Computed values

vanadium tantalum selenide VTaSe4 in Cmmm, orthorhombic by PBE → D_calc 6.631 g/cm^3, average nearest-neighbor distance ⟨d_NN⟩ 2.516 Å, unit-cell parameter a 8.666 Å, b lattice parameter 8.861 Å, c lattice constant 3.573 Å, avg. NN distance at the V site (6 neighbors) 2.520 Å
vanadium zirconium selenide VZr2Se6 in P-3m1, trigonal by rev-vdW-DF2 → D_calc 5.612 g/cm^3, average nearest-neighbor distance ⟨d_NN⟩ 2.636 Å, unit-cell parameter a 3.661 Å, c lattice constant 18.02 Å, avg. NN distance at the Zr site (6 neighbors) 2.678 Å
SrTaNb2O6 in Amm2 by LDA → D_calc 7.467 g/cm^3, average nearest-neighbor distance ⟨d_NN⟩ 2.025 Å, unit-cell parameter a 2.891 Å, b lattice parameter 11.62 Å, c lattice constant 7.289 Å, avg. NN distance at the Sr site (10 neighbors) 2.647 Å
NiRhCo2 in P3m1 by PBEsol → D_calc 10.18 g/cm^3, average nearest-neighbor distance ⟨d_NN⟩ 2.453 Å, unit-cell parameter a 2.553 Å, c lattice constant 8.075 Å, avg. NN distance at the Ni site (12 neighbors) 2.535 Å